crystal	symmetry	functional	result
TaNbCo2Sn2	Pm	DFT (r2SCAN)	density of states effective mass for electrons 2.9 m_e; electron effective density of states (Nc) at 300 K 1.2e+20 cm⁻³; energy separation to the next conduction band 0.00 eV; hole effective mass 1.4 m_e; m_h* (DOS) 4.6 m_e; effective density of states in the valence band at 300 K 2.5e+20 cm⁻³
Mg3AgAu2	P-3m1	DFT (r2SCAN)	electronic density of states N(E_F) with SO coupling 0.26 per eV per atom